The reaction O-H* + SiMe3(NMe2) → O-SiMe3* + HNMe2 (SiMe3(NMe2) = (dimethylamino)trimethylsilane) on amorphous HfO2 film surface with an areal OH density of 6.7/nm² (surface cell area 1.19 nm²) was studied in ωB97M-V//r²SCAN+rVV10 (remark: not checked against measurements; one patch of a glass that a learned potential made; other bonds change too), where its reaction energy from the separated reactants to the separated products equals -0.43 eV and its desorption energy of the gaseous by-product equals 0.65 eV.

Within HSE06, an As dopant on an O site (As(O)) in ZnO (zinc oxide) (charge-state-specific ground-state geometry) (remark: it may have changed its form; not checked against measurements) is found to have an ε(+1/0) − E_VBM at -2% biaxial (001) strain of 1.371 eV.

One CH4 molecule in a-Si4O5N2 (at one cell's bottleneck, in a ring of 6 Si, 1 N and 5 O atoms, centred 1.97 Å from the nearest atom of the undisturbed glass, closest contact H to N 2.04 Å, at the transition state) was studied in r²SCAN+rVV10 (remark: a learned potential made the glass), where its maximum guest harmonic frequency in the frozen-host approximation equals 3360 1/cm, its 2nd highest harmonic vibrational wavenumber of the guest in the rigid glass equals 3310 1/cm, its ω_harm of the guest (3rd highest mode, fixed host) equals 3240 1/cm, its harmonic wavenumber ν̃ of the 4th highest guest mode in a rigid glass matrix equals 3130 1/cm, its harmonic wavenumber ν̃ of the 5th highest guest mode in a rigid glass matrix equals 1650 1/cm and its harmonic wavenumber ν̃ of the 6th highest guest mode in a rigid glass matrix equals 1520 1/cm.

Within r²SCAN-D4//PBE0-D3(BJ), the gas-phase reaction BCl2(StBu) → BCl2 + StBu (remark: not checked against measurements) is found to have a bond dissociation enthalpy (BDE) at 298 K of 407.1 kJ mol⁻¹.